Simulation summary

compound  functional  remark  result
amorphous Si24.9Al10.2O65  r²SCAN  a learned potential made the glass  low-frequency dielectric constant 4.61
amorphous Si37.9O34.8N27.3  r²SCAN  a learned potential made the glass  low-frequency dielectric constant 6.13
amorphous germanium-antimony-phosphorus-sulfur (50 at.% Ge, 8 at.% Sb, 11 at.% P and 31 at.% S)  r2SCAN with HSE06's shift  a learned potential made the glass; this method failed a lab check: Tauc gap, between like materials  calculated Eg (Tauc) 0.370 eV
amorphous Zr34O62N4  r2SCAN+rVV10  a learned potential made the glass  ρ 5.545 g/cm³; elastic modulus (E) 143 GPa; average coordination number of the cations 6.55; average bond distance 2.146 Å; energy of formation ΔEf -3.52 eV atom⁻¹
amorphous Zr17.2Ti11Bi6.2O65.6  r2SCAN with HSE06's shift  a learned potential made the glass  calculated Eg (Tauc) 3.94 eV; refractive index (633 nm) 2.318
amorphous germanium-antimony-tellurium-selenium (20 at.% Ge, 5 at.% Sb, 29 at.% Te and 46 at.% Se)  r2SCAN+rVV10  a learned potential made the glass  ρ 4.772 g/cm³; elastic modulus (E) 16.5 GPa; average coordination number 2.50; average bond distance 2.517 Å; energy of formation ΔEf -0.0994 eV atom⁻¹
amorphous Si79Al13Y8 oxynitride with 35% N  r2SCAN+rVV10  a learned potential made the glass  ρ 2.857 g/cm³; elastic modulus (E) 115 GPa; average coordination number of the cations 4.19; average bond distance 1.780 Å; energy of formation ΔEf -2.31 eV atom⁻¹
amorphous Zn33.6In13.1O53.3  r2SCAN with HSE06's shift  a learned potential made the glass  refractive index (633 nm) 2.167
amorphous BCN:H (48 at.% B, 8 at.% C, 39 at.% N and 5 at.% H, density 3.013 g/cm³)  r2SCAN with HSE06's shift  a learned potential made the glass; this method failed a lab check: refractive index  refractive index (633 nm) 2.508
amorphous Si18.2Al10.5Y7.6O63.6  r²SCAN  a learned potential made the glass  low-frequency dielectric constant 8.07
amorphous AsSbSe3  r2SCAN with HSE06's shift  a learned potential made the glass; this method failed a lab check: Tauc gap, between like materials  calculated Eg (Tauc) 1.49 eV
amorphous La26.4Zr11.3O62.3  r2SCAN+rVV10  a learned potential made the glass  ρ 6.004 g/cm³; elastic modulus (E) 86.9 GPa; average coordination number of the cations 6.52; average bond distance 2.377 Å; energy of formation ΔEf -3.70 eV atom⁻¹
amorphous Ca7Zr2Y  r²SCAN  a learned potential made the glass  ρ 2.394 g/cm³; average coordination number 12.3; average bond distance 3.762 Å; energy of formation ΔEf 0.162 eV atom⁻¹
amorphous Hf62La38 oxynitride with 50% N  r2SCAN+rVV10  a learned potential made the glass  ρ 8.333 g/cm³; elastic modulus (E) 115 GPa; average coordination number of the cations 5.82; average bond distance 2.282 Å; energy of formation ΔEf -2.68 eV atom⁻¹
amorphous Pb20.3Bi11.4W4.1Te4.9O59.3  r2SCAN+rVV10  a learned potential made the glass  ρ 7.819 g/cm³; elastic modulus (E) 30.5 GPa; average coordination number of the cations 4.66; average bond distance 2.259 Å; energy of formation ΔEf -1.43 eV atom⁻¹
amorphous Si52Y38Ca10 oxide  r2SCAN with HSE06's shift  a learned potential made the glass  calculated Eg (Tauc) 6.32 eV; refractive index (633 nm) 1.730
amorphous Si26.1Mg15.3O40.4N18.1  r2SCAN+rVV10  a learned potential made the glass  ρ 2.803 g/cm³; elastic modulus (E) 130 GPa; average coordination number of the cations 4.25; average bond distance 1.829 Å; energy of formation ΔEf -2.36 eV atom⁻¹
amorphous Ge20Sb5Se50Te25  r2SCAN with HSE06's shift  a learned potential made the glass  refractive index (1550 nm) 2.980
amorphous cobalt-copper-iron-boron (55 at.% Co, 7 at.% Cu, 7 at.% Fe and 31 at.% B)  r²SCAN  a learned potential made the glass  ρ 7.923 g/cm³; average coordination number 11.8; average bond distance 2.350 Å; energy of formation ΔEf 0.00668 eV atom⁻¹
amorphous Zr17.5Ti9.7Nb5.2O67.5  r2SCAN+rVV10  a learned potential made the glass  ρ 4.899 g/cm³; elastic modulus (E) 115 GPa; average coordination number of the cations 6.12; average bond distance 2.054 Å; energy of formation ΔEf -3.40 eV atom⁻¹
amorphous Si28.6Al11.7O29.9N29.9  r2SCAN+rVV10  a learned potential made the glass  ρ 2.869 g/cm³; elastic modulus (E) 174 GPa; average coordination number of the cations 4.07; average bond distance 1.740 Å; energy of formation ΔEf -2.00 eV atom⁻¹
amorphous tin-germanium-antimony-sulfur (6 at.% Sn, 50 at.% Ge, 13 at.% Sb and 31 at.% S)  r2SCAN+rVV10  a learned potential made the glass  ρ 4.633 g/cm³; elastic modulus (E) 46.1 GPa; average coordination number 3.27; average bond distance 2.502 Å; energy of formation ΔEf -0.0548 eV atom⁻¹
amorphous W4MoTiB4  r²SCAN  a learned potential made the glass  ρ 12.61 g/cm³; average coordination number 11.2; average bond distance 2.576 Å; energy of formation ΔEf -0.0962 eV atom⁻¹
amorphous Y36Si35Al29 oxynitride with 20% N  a learned potential  -  ρ 3.770 g/cm³; total atom concentration 78.00 atoms/nm³; average coordination number of the cations 5.004
amorphous iron-nickel-phosphorus (46 at.% Fe, 30 at.% Ni and 24 at.% P)  r²SCAN  a learned potential made the glass  ρ 7.333 g/cm³; average coordination number 11.8; average bond distance 2.518 Å; energy of formation ΔEf -0.202 eV atom⁻¹
amorphous silver-germanium-antimony-selenium (7 at.% Ag, 7 at.% Ge, 25 at.% Sb and 61 at.% Se)  r2SCAN+rVV10  a learned potential made the glass  ρ 5.199 g/cm³; elastic modulus (E) 19.1 GPa; average coordination number 2.86; average bond distance 2.606 Å; energy of formation ΔEf -0.160 eV atom⁻¹
amorphous silicon-selenium (37 at.% Si and 63 at.% Se)  r²SCAN  a learned potential made the glass  low-frequency dielectric constant 6.50
amorphous germanium-silicon-tellurium-selenium (12 at.% Ge, 21 at.% Si, 38 at.% Te and 29 at.% Se)  r2SCAN+rVV10  a learned potential made the glass  ρ 4.262 g/cm³; elastic modulus (E) 15.6 GPa; average coordination number 2.66; average bond distance 2.468 Å; energy of formation ΔEf -0.144 eV atom⁻¹
amorphous La22.2Pb22.2O55.6  r²SCAN  a learned potential made the glass  low-frequency dielectric constant 20.2
amorphous Si21.8Mg10.2B5.6O62.3  r²SCAN  a learned potential made the glass  low-frequency dielectric constant 5.11
amorphous Si59Mg35Y6 oxynitride with 30% N  r2SCAN+rVV10  a learned potential made the glass  ρ 2.998 g/cm³; elastic modulus (E) 124 GPa; average coordination number of the cations 4.43; average bond distance 1.881 Å; energy of formation ΔEf -2.43 eV atom⁻¹
amorphous Si18.8B8.3Zn6.8Al3.8O62.4  r2SCAN with HSE06's shift  a learned potential made the glass  calculated Eg (Tauc) 5.40 eV; refractive index (633 nm) 1.511